Al(CH3)Br2* dissociation to Al(CH3)Br* + Br* at the (321) surface of molybdenum | rev-vdW-DF2 (remark: this method missed its lab check; no saddle, as the path falls straight to the products; a reactant or product has no intact minimum; further bonds break past the saddle) | barrier along the proposed path, relative to the gas-phase reactant: -3.30 eV